First-principles data

r2SCAN+rVV10 gives initially clean bixbyite Y₂O₃(111) after adsorption of 0.5 HBr/nm² (cell area 1.94 nm²) a vacuum-level shift ΔE_vac from the unmodified surface, with the slab-interior potential as reference of 0.10 eV.
r2SCAN predicts that cleavage along a (100) plane doped with Mo at Cu sites in copper (Fm3̄m, cubic) (Γ_Mo = 3.92 nm⁻² (1 per 4 primitive 2D cells), cell charge q = 0, cleaved between atomic planes spaced by 1.79 Å) (remark: not checked against measurements) has a change in work of separation per Mo solute atom vs. the undoped crystal, without surface relaxation of 0.44 eV, a theoretical cohesive strength for rigid-block separation of 25.0 GPa and a relative change in maximum cleavage stress compared with the pristine crystal of 6.3 %.
HSE06 on r2SCAN geometries gives an O atom (bonded to 3 Ga at 1.86 to 1.89 Å) in amorphous In-Ga oxide (In:Ga = 1:5) (defect-free, quenched sample 3) (remark: such values missed their lab check; a learned potential made the glass) a ¹⁷O NMR quadrupolar coupling parameter C_Q of 5.50 MHz.
HSE06 on r2SCAN geometries predicts that an O atom (bonded to 2 In and 2 Ga; 3.57 Å from the defect) at an O vacancy holding one H (charge +1; as H on metal; the missing O was bonded to 2 In and 2 Ga; nearest metals Ga at 2.0 Å, In at 2.0 Å, In at 2.2 Å, Ga at 2.5 Å and Ga at 3.7 Å) in amorphous In-Ga-O with In:Ga = 2:1 (remark: such values missed their lab check; a learned potential made the glass; the sign means little, as η is near 1) has a ¹⁷O NMR quadrupolar coupling parameter C_Q of 3.98 MHz.
B2GP-PLYP-D3(BJ)//ωB97X-D3(BJ) predicts that the gas-phase dissociative ionization e⁻ + SbMe2(NHtBu) → SbMe(NHtBu)⁺ + CH3 + 2 e⁻ (remark: not checked against measurements) has a thermochemical onset at 0 K of 8.63 eV.
HSE06 ΔSCF on r2SCAN geometries gives the nearest metal to an H on metal at an O vacancy holding one H (charge +1) in amorphous 1:1:2 indium-gallium-zinc oxide (remark: not checked against measurements; a learned potential made the glass; without the cell's charged background, about 0.2 eV higher per unit of positive charge; some sites include a lasting rearrangement of the glass) a ΔE_B(Ga 2p) relative to the Ga average in the defect-free film (mean of 9 sites where the atom is Ga) of 0.33 eV, a lowest Ga 2p binding energy shift among 9 Ga sites with respect to the Ga average in the defect-free film of 0.02 eV, a shift in Ga 2p core-electron binding energy (ΔCEBE) from the Ga average of the film without defects, maximum of 9 gallium sites of 0.66 eV, a ΔE_B(Zn 2p) relative to the Zn average in the defect-free film (mean of 12 sites where the atom is Zn) of 0.33 eV, a lowest Zn 2p binding energy shift among 12 Zn sites with respect to the Zn average in the defect-free film of -0.30 eV and a shift in Zn 2p core-electron binding energy (ΔCEBE) from the Zn average of the film without defects, maximum of 12 zinc sites of 0.60 eV.
r2SCAN gives an O atom (neighbours Zn at 1.96 Å (which has 4 O), In at 2.12 Å (6 O), In at 2.22 Å (6 O), In at 2.32 Å (5 O); 2.15 Å from the defect) at an O vacancy (charge 0; the missing O was bonded to 3 In and 1 Zn; nearest metals In at 1.8 Å, Zn at 2.1 Å, In at 2.3 Å, In at 2.3 Å and Ga at 3.3 Å) in amorphous 2:1:1 indium-gallium-zinc oxide (remark: such values missed their lab check; a learned potential made the glass) a ¹⁷O NMR quadrupolar coupling parameter C_Q of -2.69 MHz and a quadrupolar asymmetry parameter η_Q of 0.75.
HSE06 on r2SCAN geometries predicts that a Zn atom (bonded to 4 O; 3.62 Å from the defect) at interstitial H (charge -1; as a hydroxyl; nearest metals In at 2.5 Å, In at 2.7 Å, In at 2.8 Å, In at 2.8 Å and In at 3.1 Å) in amorphous In-Zn-O with In:Zn = 1:1 (remark: such values missed their lab check; a learned potential made the glass; it may ionize in a larger cell; metals trap two of the electrons, and in HSE06 such forms are almost never as stable as charge +1) has a ⁶⁷Zn quadrupole coupling C_Q (eQV_zz/h) of 22.5 MHz.
r2SCAN+rVV10 predicts that the etch step *Zn + *OH + HF(g) + H2O(g) → *Zn-F + H2O(g) + H2O(g) (HF turning OH into H2O, with H2O as the proton's relay) on wurtzite ZnO(0001) surface bearing 5.6 bridging OH groups per nm² (in-plane cell area of 1.08 nm²) (remark: the polar slab has an unscreened field) has a HOMO level of the slab before the etch step (E_vac = 0) of -4.23 eV and an E_LUMO − E_vac of the slab before reaction of -2.70 eV.
r2SCAN with a full core hole gives an O atom (of a hydroxyl; neighbours Ga at 2.02 Å (which has 6 O), Zn at 2.08 Å (4 O); H at 0.987 Å; 0.99 Å from the defect) at interstitial H (charge +1; as a hydroxyl; nearest metals Zn at 2.3 Å, Ga at 2.5 Å, Ga at 2.6 Å, In at 2.6 Å and In at 2.9 Å) in amorphous 2:1:3 indium-gallium-zinc oxide (convolved with a 1 eV broadening function, energies calibrated on the observed peak of ZnO) (remark: not checked against measurements; a learned potential made the glass) an O K-edge XAS peak cross-section (1st of 2 peaks) of 1.48 Mb and an O K-edge XAS peak cross-section (peak 2 of 2) of 0.92 Mb.
PBEsol gives a single Mn adatom at a square-microfacet (A-type) step on the Rh(111) surface an adsorption energy difference between the foot of the step and the terrace (step minus terrace, negative if the step is favored) of -0.990 eV.
HISS gives a complex of substitutional Al and substitutional Al in germanium (M_tot = 1 μ_B at q = -1, M_tot = 0 μ_B at q = -2) (remark: the pair isn't bound at some charges) a generalised configuration coordinate offset ΔQ between the -1 and -2 charge states of 1.94 amu^½ Å and a max. atomic displacement, -1/-2 of 0.10 Å.
HSE06 predicts that Ga on Al's site next to Mg on Al's site in α-Al2O3 (R-3c) (charge +2, spin 3/2, about C1 symmetry, nucleus: Ga with 6 O at 1.87 to 2.08 Å, part of the defect, 4.92 Å from the atom with the most spin) (remark: the sign means little, as η is near 1) has a nuclear quadrupole coupling constant (NQCC) of gallium-69 of 13.1 MHz and an electric field gradient asymmetry parameter of 0.97.
binary-encounter-Bethe (BEB) theory on G0W0 levels//ωB97X-D3(BJ) gives gaseous VOCl (name: chlorooxovanadium) (remark: not checked against measurements) a Maxwellian electron-impact ionization rate coefficient at T_e = 2 eV of 2.2e-16 m³/s, a Maxwellian electron-impact ionization rate coefficient at T_e = 3 eV of 1.9e-15 m³/s, a Maxwellian electron-impact ionization rate coefficient at T_e = 5 eV of 1.3e-14 m³/s and a Maxwellian electron-impact ionization rate coefficient at T_e = 10 eV of 6.3e-14 m³/s.
PBE0-D3(BJ)//ωB97X-D3(BJ) predicts that the reactant complex of the gas-phase ligand exchange Sn(C2H5)2(CH3)2 + Zn(C2H5)2 → Sn(C2H5)3(CH3) + Zn(C2H5)(CH3) (singlet) (remark: not checked against measurements) has an enthalpy minus the summed enthalpies of the isolated reactants, all at 298 K of -14.0 kJ mol⁻¹.
HSE06 gives a complex of Li at an interstitial site and a B dopant on a Si site in α-quartz silica (charge +1, spin 1/2, about C1 symmetry, nucleus: Si with 4 O at 1.60 to 1.63 Å, 3.45 Å from the atom with the most spin) (remark: the isotropic part lacks core polarization) a ²⁹Si isotropic hyperfine coupling constant of 2.21 MHz and an A_dip(²⁹Si) (A∥ = A_iso + 2A_dip) of -0.45 MHz.